Simulation summary

wurtzite GaN, pair made of a B atom occupying a Ga lattice site and the N self-interstitial, charge +1, spin 1, about Cs symmetry, nucleus: Ga with 4 N at 1.89 to 2.12 Å, 2.12 Å from the atom with the most spin; PBEsol on HSE06 geometries; C_Q(⁶⁹Ga): 65.4 MHz; site spin magnetisation (Voronoi-cell integration): 0.025 electrons